## bare Cu(111) versus amorphous HfO2 with 6.7 OH per nm², initial uptake of trichloro(cyclopentadienyl)hafnium with no inhibitor, precursor at 10 Pa
transition-state theory on r2SCAN+rVV10 (no better than guessing on published processes) results
remark: this method missed its lab check on sticking probabilities; first steps on ideal surfaces, not a film's selectivity; one patch of a glass that a learned potential made; the limits are for a further step that takes 1 s or no time; this approach missed its lab check on selectivity; uptake on HfO2 may be too high
lower bound on the uptake rate on Cu(111) relative to that on HfO2 at 150 °C, as log10: -2.9
lower bound on the uptake rate on Cu(111) relative to that on HfO2 at 250 °C, as log10: -5.7
lower bound on the uptake rate on Cu(111) relative to that on HfO2 at 350 °C, as log10: -7.6
upper bound for the uptake rate on Cu(111) relative to that on HfO2, as log10, at 150 °C: 0.0
upper bound for the uptake rate on Cu(111) relative to that on HfO2, as log10, at 250 °C: 0.0
upper bound for the uptake rate on Cu(111) relative to that on HfO2, as log10, at 350 °C: 0.0